Calculated properties

bare Ru(0001), reaction SiMe2(nOct)(NMe2) → C12H28NSi* + H* (by C-H scission; SiMe2(nOct)(NMe2) = (dimethylamino)dimethyl(octyl)silane), 1.57 nm² cell / r2SCAN+rVV10 (remark: crowded by its periodic images) / Bader charge of the reacting Ru atom at the transition state: 0.06 e / Bader charge of the reacting C atom at the transition state: -0.96 e / Bader charge of the reacting H atom at the transition state: -0.02 e